First-principles data

At the HSE06 on r²SCAN+rVV10 geometries level, polar orthorhombic (Pca21) ZrO<sub>2</sub> with 12.5% Ce on the cation sites, the dopants clustered on neighbouring sites (stress: 0, cell: Zr<sub>28</sub>Ce<sub>4</sub>O<sub>64</sub>, polarization reversal path: lowest found without constraints, formula units switched: 32) shows a theoretical VBM–CBM gap (at the transition state) of 4.00 eV.
At the HSE06 level, C-doped monoclinic ZrO<sub>2</sub> (P21/c) with 12.5% of cation sites substituted (unstressed, disorder represented by a single Zr<sub>28</sub>C<sub>4</sub>O<sub>64</sub> quasirandom cell) (remark: not checked against measurements) shows a theoretical VBM–CBM gap (counting any defect levels) of 4.41 eV.
At the PBEsol level, Al<sub>0.67</sub>Sc<sub>0.33</sub>N, layered hexagonal, buckling suppressed by constraint, Y dopant on 4.17% of cation sites (unstressed, disorder represented by a single Al<sub>30</sub>Sc<sub>16</sub>Y<sub>2</sub>N<sub>48</sub> quasirandom cell) (remark: the same calculation in HSE06 missed its lab check) shows a theoretical VBM–CBM gap (counting any defect levels) of 1.30 eV.
According to LDA, zinc blende GaN with Zn on 25% of the cation sites and Zr on 25% of the cation sites (stress-free, one quasi-random Ga24Zn12Zr12N48 cell) (remark: the same calculation in HSE06 missed its lab check) has a theoretical VBM–CBM gap (counting any defect levels) of 1.38 eV.
According to LDA, polar orthorhombic (Pca21) Hf0.5Zr0.5O2 with Ce on 6.25% of the cation sites (clamped to the polar phase's (001) plane at -2% biaxial strain, in its own lowest orientation, one quasi-random Hf15Zr15Ce2O64 cell) (remark: not checked against measurements) has a theoretical VBM–CBM gap (counting any defect levels) of 2.18 eV.
At the HSE06 on r²SCAN+rVV10 geometries level, wurtzite GaN, 180° domain wall, (21-30) wall plane (IDB* with kinks 2.5 u.c. apart, migration step = shift of the existing kinks, -2% biaxial strain ⊥ c) (remark: not checked against measurements; small changes of the gap are unreliable) shows a theoretical VBM–CBM gap (of a single domain, on the supercell's k-mesh) of 3.31 eV, a theoretical VBM–CBM gap (with the walls, on the supercell's k-mesh) of 3.39 eV, a VBM shift relative to a single domain of -0.02 eV and a CBM relative to the single-domain CBM of 0.05 eV.
According to DD-PBE0 on r²SCAN+rVV10 geometries, a rutile-based superlattice of TiO<sub>2</sub> and SiO<sub>2</sub> layered parallel to the (101) plane (alternating 1 and 3 cation planes, zero stress, space group P21) (remark: not checked against measurements) has a theoretical VBM–CBM gap of 3.60 eV.
At the HSE06 on r²SCAN+rVV10 geometries level, the polar o-phase of Hf<sub>0.5</sub>Zr<sub>0.5</sub>O<sub>2</sub> (Pca2₁) ((001) layer under equibiaxial strain of 0%, one Hf<sub>16</sub>Zr<sub>16</sub>O<sub>64</sub> special quasi-random cell, domain-wall-free switching through Pbcm with oxygen displaced across the cation layers) shows a theoretical VBM–CBM gap (at the transition state) of 5.73 eV.
At the LDA level, Lu-doped monoclinic HfO<sub>2</sub> (P21/c) with Lu on 12.5% of cation sites and charge-compensating vacancies on 3.12% of O sites (unstressed, disorder represented by a single Hf<sub>28</sub>Lu<sub>4</sub>O<sub>62</sub> quasirandom cell) (remark: not checked against measurements) shows a theoretical VBM–CBM gap (counting any defect levels) of 3.59 eV.
At the PBEsol level, zb-GaN:Nd with Nd on 16.7% of cation sites (unstressed, disorder represented by a single Ga<sub>40</sub>Nd<sub>8</sub>N<sub>48</sub> quasirandom cell) (remark: the same calculation in HSE06 missed its lab check; 4f levels left out) shows a theoretical VBM–CBM gap (counting any defect levels) of 1.52 eV.
At the HSE06 on r²SCAN+rVV10 geometries level, Mg-doped monoclinic ZrO<sub>2</sub> (P21/c) with Mg on 3.12% of cation sites and charge-compensating vacancies on 1.56% of O sites (unstressed, disorder represented by a single Zr<sub>31</sub>MgO<sub>63</sub> quasirandom cell) (remark: not checked against measurements) shows a theoretical VBM–CBM gap (counting any defect levels) of 5.10 eV.
According to DD-PBE0 on r²SCAN+rVV10 geometries, perovskite CaTiO3 ((110) film clamped to the lattice of SrRuO3, space group Pna21) (remark: not checked against measurements) has a theoretical VBM–CBM gap of 4.14 eV.
At the HSE06 on r²SCAN+rVV10 geometries level, polar orthorhombic (Pca21) Hf0.5Zr0.5O2 with Sc on 6.25% of the cation sites and compensating vacancies on 1.56% of the O sites ((111) film at -2% biaxial strain, one quasi-random Hf15Zr15Sc2O63 cell, lowest unconstrained path found for polarization reversal in 32 formula units) shows a theoretical VBM–CBM gap (at the transition state) of 5.42 eV.
At the LDA level, t-phase ZrO<sub>2</sub> (space group P42/nmc) with 12.5 cation% Y and 6.25 cation% W (unstressed, disorder represented by a single Zr<sub>26</sub>Y<sub>4</sub>W<sub>2</sub>O<sub>64</sub> quasirandom cell) (remark: not checked against measurements) shows a theoretical VBM–CBM gap (counting any defect levels) of 2.93 eV.
According to DD-PBE0 on r²SCAN+rVV10 geometries, rutile TiO2 with 1 La for Ti and 1 Ta for Ti in 16 formula units (lowest arrangement found, stress-free, space group P1) (remark: not checked against measurements; the rutile cell is partly reconstructed; the rutile cell can't hold a distortion that may lower it) has a theoretical VBM–CBM gap of 3.27 eV.
According to PBEsol, zb-Ga<sub>0.75</sub>Sc<sub>0.25</sub>N:La with La on 16.7% of cation sites (unstressed, disorder represented by a single Ga<sub>28</sub>Sc<sub>12</sub>La<sub>8</sub>N<sub>48</sub> quasirandom cell) (remark: the same calculation in HSE06 missed its lab check) has a theoretical VBM–CBM gap (counting any defect levels) of 1.56 eV.